First-principles data

Cd2HgTe3 (space group C222) by PET-OMAD-S (machine-learned potential) → V/N 34.4 A^3/atom
tetragonal Ga2AlAs3 (space group I-4m2) by SevenNet-l3i5 (machine-learned potential) → V/N 23.8 A^3/atom